Computed values

MgSnO3 in Amm2, no. 38 by B3LYP → Γ-point frequency of the computational cell's topmost phonon branch 754.3 1/cm
Hf3SnO8 in I-42m, no. 121 by PBEsol → Γ-point frequency of the computational cell's topmost phonon branch 701.1 1/cm
AlSeCl in P3m1, no. 156 by r2SCAN+D3(BJ) → Γ-point frequency of the computational cell's topmost phonon branch 572.8 1/cm
Cs4TlI5 in I4, no. 79 by r2SCAN → Γ-point frequency of the computational cell's topmost phonon branch 71.90 1/cm
Cu2CoCrO4 in C2/m, +2.4% biaxial strain in the (001) plane by PBEsol → Γ-point frequency of the computational cell's topmost phonon branch 716.5 1/cm, largest local spin magnetic moment μ_spin 2.418 μB, E_strain 8.403 meV atom⁻¹, mean in-plane stress σ_∥ (positive = tensile) 5.431 GPa
CdAgScTe3 in P1, no. 1 by r2SCAN → Γ-point frequency of the computational cell's topmost phonon branch 248.8 1/cm
Ga2Ge2O7 in Fd-3m, no. 227 by HSE06 → Γ-point frequency of the computational cell's topmost phonon branch 912.0 1/cm
CsRbGeCl4 in I4mm, no. 107 by PET-MAD-S 1.6 (machine-learned potential) → Γ-point frequency of the computational cell's topmost phonon branch 199.9 1/cm
Be5ZnO6 in P31m, no. 157 by r2SCAN → Γ-point frequency of the computational cell's topmost phonon branch 847.5 1/cm, energy of mixing ΔE_mix (reference states: BeO and ZnO, both in space group P63mc) 38.97 meV atom⁻¹
ordered Sr2TeBr1.5Cl0.5 in Cm, no. 8 by r2SCAN+D3(BJ) → Γ-point frequency of the computational cell's topmost phonon branch 177.0 1/cm, energy of mixing ΔE_mix (reference states: Sr2TeBr2 and Sr2TeCl2, both in space group P-3m1) 3.488 meV atom⁻¹
Na2PbGeS4 in I-42m, no. 121 by PET-OMat-S (machine-learned potential) → Γ-point frequency of the computational cell's topmost phonon branch 359.7 1/cm
CaAu3Al2 in P6/mmm, no. 191 by PBEsol → Γ-point frequency of the computational cell's topmost phonon branch 352.7 1/cm
Na2In4I3Cl3 in C2 by PET-OMat-S (machine-learned potential) → Γ-point frequency of the computational cell's topmost phonon branch 186.9 1/cm
PbCu2O2 in I41/amd, no. 141 by PBEsol → Γ-point frequency of the computational cell's topmost phonon branch 604.3 1/cm
AlGa2B6 in R-3m, no. 166 by HSE06 (remark: doubtful) → Γ-point frequency of the computational cell's topmost phonon branch 954.6 1/cm
GaAl2InPAs3 in Pm by PBEsol → Γ-point frequency of the computational cell's topmost phonon branch 415.1 1/cm, energy of mixing ΔE_mix (reference states: GaAl3PAs3 and GaIn3PAs3, both in space group Pmm2) 5.431 meV atom⁻¹
Ag4Ni in C2/m, no. 12 by SevenNet-0 (machine-learned potential) → Γ-point frequency of the computational cell's topmost phonon branch 226.5 1/cm
Rb2LiIrI5Br in Cm, no. 8 by PBEsol → Γ-point frequency of the computational cell's topmost phonon branch 283.1 1/cm, energy of mixing ΔE_mix (reference states: Rb2LiIrBr6 and Rb2LiIrI6, both in space group P-3m1) 1.511 meV atom⁻¹
ordered In0.5Al0.5Se0.5S0.5 in P3m1, no. 156 by PET-MAD-S 1.6+D3(BJ) (machine-learned potential) → Γ-point frequency of the computational cell's topmost phonon branch 385.8 1/cm
HfTi2Fe6Sn3 in Immm, no. 71 by r2SCAN → Γ-point frequency of the computational cell's topmost phonon branch 290.0 1/cm, energy of mixing ΔE_mix (reference states: TiFe2Sn and HfFe2Sn, both in space group Fm-3m) 7.764 meV atom⁻¹
CrCo2 in C2/m, no. 12, lattice parameters set to CrRh2 values by MACE-MPA-0 (machine-learned potential) → Γ-point frequency of the computational cell's topmost phonon branch 139.7 1/cm
BiSb in R3m, no. 160 by r2SCAN → Γ-point frequency of the computational cell's topmost phonon branch 137.9 1/cm, enthalpy of mixing ΔH_mix with respect to pure R-3m bismuth and R-3m antimony -10.54 meV atom⁻¹
ordered Sc0.4In0.2Ga0.4N in C2/m, no. 12 by r2SCAN → Γ-point frequency of the computational cell's topmost phonon branch 671.1 1/cm
ordered Sn0.5Ge0.5S2 in P21, no. 4 by PBEsol → Γ-point frequency of the computational cell's topmost phonon branch 404.7 1/cm, energy of mixing ΔE_mix (reference states: SnS2 and GeS2, both in space group P21) -15.61 meV atom⁻¹
FeMn4 in I4/m, no. 87, P = 4 GPa by PET-OMat-S (machine-learned potential) → Γ-point frequency of the computational cell's topmost phonon branch 287.2 1/cm
MoO2F2 in Pmc21, no. 26 by r2SCAN+rVV10 → Γ-point frequency of the computational cell's topmost phonon branch 1030 1/cm
YHfSb in I4/mmm, no. 139 by SevenNet-0 (machine-learned potential) → Γ-point frequency of the computational cell's topmost phonon branch 158.5 1/cm
Ag2TiSTe2 in Cmc21, no. 36 by PBEsol (remark: doubtful: a reported test of magnetic order or of stability may not show what is said of it) → Γ-point frequency of the computational cell's topmost phonon branch 392.8 1/cm
ordered BiAl0.5Ga0.5O3 in Cm, no. 8 by HSE06 → Γ-point frequency of the computational cell's topmost phonon branch 747.1 1/cm
ordered Zr0.75Ti0.25S2 in R-3m, no. 166 by r2SCAN → Γ-point frequency of the computational cell's topmost phonon branch 342.0 1/cm
zinc-blende GaN by BEEF-vdW → Γ-point frequency of the computational cell's topmost phonon branch 647.2 1/cm
MgScAlO4 in Imma by r2SCAN → Γ-point frequency of the computational cell's topmost phonon branch 696.0 1/cm, energy of mixing ΔE_mix (reference states: MgAl2O4 and MgSc2O4, both in space group Fd-3m) 56.45 meV atom⁻¹